DFT results

Task: estimate the DFT (LDA) result for rock-salt NiO.
Answer: incompressibility 252 GPa
In experiments on NiO (Fm-3m), the bulk modulus is 195 GPa (bunsenite, adiabatic, compression data refitted with Birch-Murnaghan equation).